Ti3Pd (space group Pm-3n) by N12 → theoretical E_g 0.00 eV
Ag3Pd (space group Pm-3m), on the lattice of Ag3Cu by PET-OMAD-S (machine-learned potential) → frequency of the lowest Γ-point optical mode (negative values denote imaginary frequencies) 136.3 cm⁻¹